Calculated properties

* Mg5Zn (P4/mmm), (110) surface, 11.2 Å film: r2SCAN electron work function 3.73 eV
* Ba8Ca (I4/mmm), (110) face, 9.0 Å thick layer: PBEsol electron work function 2.38 eV
* LaCuGa3 (Fmm2): r2SCAN electronic density of states near the Fermi level (within about 0.4 eV) 0.309 states/eV per atom, G_VRH 50.65 GPa, Young's modulus E in the Hill approximation 127.0 GPa, VRH Poisson's ratio 0.254, polycrystalline longitudinal sound velocity 4.629 km s⁻¹, S-wave velocity of the polycrystalline material 2.657 km s⁻¹
* Sr5Pb3F (Fmmm), Sb substituting for Pb (9-fold site), 1 in 12: HSE06 electronic density of states near the Fermi level (within about 0.4 eV) 0.436 states/eV per atom
* ordered IrGa0.2Al0.8 (P4/mmm), neutral Ga(Ir) defect (site 1 of 3), 40-atom supercell, elemental reference states: r2SCAN defect formation enthalpy ΔH_f 2.95 eV
* Pb3S4Sn (P-1): HSE06 unit-cell parameter a 4.194 Å, lattice constant b 7.263 Å, lattice parameter c 7.267 Å
* Cr4Ni (Fmmm), (001) face, 9.9 Å thick layer: LDA electronic density of states near the Fermi level (within about 0.2 eV) 1.188 states/eV per atom
* C4Si2TaTi5 (P-3m1), neutral v(Ti) defect (site 3 of 3), 48-site supercell: r²SCAN+SOC electronic density of states near the Fermi level (within about 0.4 eV) 0.333 states/eV per atom